{"compound": "V₄SiO₆", "space_group": "Pnma, No. 62", "method": "r2SCAN+U", "shear modulus G [GPa]": 112, "E-modulus [GPa]": 279}
{"compound": "V2O5", "space_group": "C2/c", "method": "r2SCAN+rVV10", "shear modulus G [GPa]": 26, "E-modulus [GPa]": 62}
{"compound": "ZnCo3Sb4O14", "space_group": "P63", "method": "r2SCAN+U", "shear modulus G [GPa]": 37, "E-modulus [GPa]": 100}
{"compound": "La₂O₃", "space_group": "Pbcn, No. 60", "method": "r2SCAN", "shear modulus G [GPa]": 45, "E-modulus [GPa]": 121}
{"compound": "BaHg3Sc2Os2O12", "space_group": "Pn-3", "method": "r2SCAN+rVV10", "shear modulus G [GPa]": 71, "E-modulus [GPa]": 188}
{"compound": "ThCr₂GeC", "space_group": "Cmcm, No. 63", "method": "PBEsol", "shear modulus G [GPa]": 75, "E-modulus [GPa]": 193}
{"compound": "PbBi₂MgO₈", "space_group": "P2, No. 3", "method": "r2SCAN", "shear modulus G [GPa]": 58, "E-modulus [GPa]": 151}
{"compound": "RbBC₈", "space_group": "P-62m, No. 189", "method": "r2SCAN+rVV10", "shear modulus G [GPa]": 65, "E-modulus [GPa]": 160}